Simulation summary

compound  case  functional  remark  result
surface decomposition of AlClI* to AlCl* + I* on the Al termination of θ-CuAl2(001)  -  RPBE//rev-vdW-DF2  this method puts whole depositions too far uphill  ΔE_rxn (species adsorbed separately) 0.30 eV
gas-phase reaction CoCp(C2Me2)(CO) → CoCp(CO) + butyne  C2Me2: 2-butyne, butyne: 2-butyne  a collision-limit estimate on ωB97M-V//PBE0-D3(BJ)  not checked against measurements; unsure, as CCSD(T) disagrees; at the collision or kT/h limit  log₁₀ of the upper-bound high-pressure-limit rate coefficient in s⁻¹ at 400 °C 13.1